CsVBr3 (P63/mmc) by r²SCAN+U+rVV10 shifted to the HSE06 gap -> long-wavelength limit of the optical refractive index n_∞ 1.84, high-frequency dielectric constant 3.38, index of refraction at 589 nm 1.87, birefringence Δn at long wavelengths 0.040, optical birefringence at 589 nm 0.046, Abbe coefficient 35
Fe2TiO4 (C2/c) by r²SCAN+U -> ΔE_hull 9 meV atom⁻¹, ρ 4.74 g cm⁻³ [experimental value: Fe2TiO4 (ulvöspinel, Fd-3m): density 4.78 g/cm³]
LaCuGaGe2 (I-4m2) by r²SCAN -> number of 4s electrons per gallium atom in filled states 1.0, occupied Ga 4s band center relative to the Fermi level -7.49 eV, number of 4p electrons per gallium atom in filled states 2.1, occupied Ga 4p band center relative to the Fermi level -4.69 eV, number of 4s electrons per germanium atom in filled states 1.3, occupied Ge 4s band center relative to the Fermi level -8.81 eV
Pd2Pt3Ga8 (Cmmm) by r²SCAN -> Im ε_inter at ħω = 3 eV 12, Im ε_inter at ħω = 5 eV 6.0
NbWMn4 (P-3m1) by r²SCAN -> plasma energy ħω_p 1.53 eV, Fermi velocity v_F (rms) 1.31 ×10⁵ m/s, figure of merit ρ_0λ 29.9 ×10⁻¹⁶ Ω m², minimum unscreened plasma frequency 1.29 eV, largest intraband plasma frequency 1.93 eV, ρλ along the most favorable axis 20.6 ×10⁻¹⁶ Ω m²
CeZnGeO (P4/nmm) by r²SCAN -> width of the energy range where the principal components of Re ε differ in sign 0.00 eV, mean imaginary part of the interband dielectric function from 800 to 2500 nm 36
Sc3Hf3NbN8 (R-3m) by r²SCAN -> average Bader charge of Sc 1.84 e, average Bader charge of Hf 2.26 e, average Bader charge of Nb 2.32 e, average Bader charge of N -1.83 e
LuInI6 (C2) by r²SCAN+rVV10 -> m_e* 1.50 m₀
Na2Ni(SO4)2·4H2O (P21/c) by r²SCAN+U -> single-crystal elastic constant C44 23.1 GPa, single-crystal elastic constant C55 21.5 GPa, single-crystal elastic constant C66 31.5 GPa, single-crystal elastic constant C15 -2.4 GPa, single-crystal elastic constant C25 -2.0 GPa, single-crystal elastic constant C35 1.7 GPa
Ba3NpS6 (R-3c) by r²SCAN+rVV10 -> ΔE_hull 83 meV atom⁻¹, E_coh 5.01 eV per atom, ρ 4.61 g cm⁻³, formation energy with SOC -2.020 eV per atom
CaRuAl4Si2 (P4/mmm) by r²SCAN -> EFG V_zz (Ca) 1.45 ×10²¹ V/m², electric field gradient asymmetry η at the calcium nucleus 0.00, Ca NQCC (absolute value) 1.43 MHz, frequency of the uppermost Ca NQR line 0.306 MHz, EFG V_zz (Ru) -6.08 ×10²¹ V/m², electric field gradient asymmetry η at the ruthenium nucleus 0.00
Y2RhCu (Fm-3m) by r²SCAN -> density of states at the Fermi level 0.60 per eV per atom
NaTeO2Br (P21/m) by r²SCAN shifted to the HSE06 gap -> long-wavelength limit of the optical refractive index n_∞ 2.02, high-frequency dielectric constant 4.06, index of refraction at 589 nm 2.10, birefringence Δn at long wavelengths 0.230, optical birefringence at 589 nm 0.279, Abbe coefficient 16
Cu7Ga (Fm-3m) by r²SCAN -> Im ε_inter at ħω = 3 eV 10, Im ε_inter at ħω = 5 eV 6.4
CaMgZnIn (F-43m) by r²SCAN -> Im ε_inter at ħω = 3 eV 11, Im ε_inter at ħω = 5 eV 3.2
C15H15I2NO4S2 (P-1) by r²SCAN+rVV10 -> number of 2p electrons per nitrogen atom in filled states 3.3, occupied N 2p band centre relative to the VBM -4.14 eV, number of 3p electrons per sulfur atom in filled states 3.8, occupied S 3p band centre relative to the VBM -4.02 eV, number of 5p electrons per iodine atom in filled states 4.9, occupied I 5p band centre relative to the VBM -2.60 eV
NiCu (Pmmn) by r²SCAN -> slope of ln(magnetic moment) vs. ln(volume) 2.05, bulk modulus −V(∂P/∂V) 190 GPa
NH4ZrSnF7 (Pmna) by r²SCAN -> ΔE_hull 0.0 meV atom⁻¹, E_coh 4.49 eV per atom, ρ 3.78 g cm⁻³, formation energy with SOC -2.396 eV per atom
La2Ni6Al (P-3m1) by r²SCAN -> number of 5d electrons per lanthanum atom in filled states 2.6, occupied La 5d band center relative to the Fermi level -2.71 eV, number of 4f electrons per lanthanum atom in filled states 0.3, occupied La 4f band center relative to the Fermi level -1.72 eV, number of 3d electrons per nickel atom in filled states 8.9, occupied Ni 3d band center relative to the Fermi level -1.75 eV
Y2AgGa9 (P4/mmm) by r²SCAN -> plasma energy ħω_p 5.07 eV, Fermi velocity v_F (rms) 8.10 ×10⁵ m/s, figure of merit ρ_0λ 16.6 ×10⁻¹⁶ Ω m², minimum unscreened plasma frequency 3.97 eV, largest intraband plasma frequency 5.53 eV, ρλ along the most favorable axis 14.4 ×10⁻¹⁶ Ω m²
AgRh4Te8 (F-43m) by r²SCAN+rVV10 -> plasma energy ħω_p 2.47 eV, Fermi velocity v_F (rms) 3.21 ×10⁵ m/s, figure of merit ρ_0λ 29.3 ×10⁻¹⁶ Ω m²
MgPdZn (Cmcm) by r²SCAN -> CIE 1976 lightness 87, CIE 1976 a* coordinate 2, CIELAB b* 13, metric chroma C*_ab 13
CaFe2Cl6 (C2/m) by HSE06 -> size of the largest magnetic moment inside any iron atomic sphere 3.63 Bohr magnetons
SrPbMnBr6 (P-31c) by HSE06 -> calculated minimum vertical gap between the valence and conduction bands 4.06 eV, calculated band gap with SOC 3.26 eV